Calculations on TaMn$_{2}$Al (Fm$\bar{3}$m, cubic) with DFT (PBEsol) yield a net magnetic moment μ of 0.50 μ_B/atom.
With HISS, we obtain for a (100)-oriented film of SrMnRhGe$_{2}$ (roughly 8 Å in thickness, outermost Mn sites occupied by Ti) a net magnetic moment μ of 0.50 μ_B/atom.
With DFT (PBEsol), we obtain for Mn2Pt6Ni (Fmmm) (remark: not the ground state) a net magnetic moment μ of 0.92 μ_B/atom.
Calculations on CoCu$_{2}$ (P2/m, monoclinic) with HSEsol yield a net magnetic moment μ of 0.70 μ_B/atom.
With DFT (r2SCAN), we obtain for a (110) film of Ti2VSn (about 12 Å thick (on the ordered crystal's own axes), with Pb for the outermost Sn) (remark: doubtful: the cells may be in different spin or electronic states, so their differences needn't come from the stated change) a net magnetic moment μ of 0.40 μ_B/atom.
Calculations on a (0001)-oriented Ti$_{3}$Pd$_{4}$In$_{2}$ surface (P$\bar{3}$m1, trigonal) (film thickness 8.5 Å) with DFT (r2SCAN) (remark: doubtful) yield a net magnetic moment μ of 0.04 μ_B/atom.
Calculations on a (1 1 0)-oriented TiCrMnAl surface (F$\bar{4}$3m, cubic) (film thickness 4.2 Å) with DFT-LDA (remark: doubtful) yield a net magnetic moment μ of 1.21 μ_B/atom.
With WC, we obtain for a (0001)-oriented Fe$_{3}$In surface (P6$_{3}$/mmc, hexagonal) (film thickness 8.4 Å) a net magnetic moment μ of 1.81 μ_B/atom.
With DFT (PBEsol), we obtain for a (1 0 0)-oriented Fe$_{5}$Ga surface (Cmmm, orthorhombic) (film thickness 3.9 Å) a net magnetic moment μ of 1.99 μ_B/atom.
With r2SCAN+rVV10, we obtain for a (1 0 0)-oriented Fe$_{2}$Co$_{5}$Si surface (Pbam, orthorhombic) (film thickness 12.0 Å) a net magnetic moment μ of 1.73 μ_B/atom.
Calculations on CoNi$_{5}$ (P2/m, monoclinic) with vdW-DF-cx yield a net magnetic moment μ of 0.79 μ_B/atom.
Calculations on BaSrZrMnO$_{6}$ (F$\bar{4}$3m, cubic) with LDA+U (remark: not the ground state) yield a net magnetic moment μ of 0.30 μ_B/atom.